crystal & symmetry & functional & remark & energy of mixing from SnS and SnSe in the I4/m structure [meV/atom] \\
\hline
Sn4SeS3 & Cm & HSE & doubtful: it includes the strain energy of another functional's geometry & 3.533 \\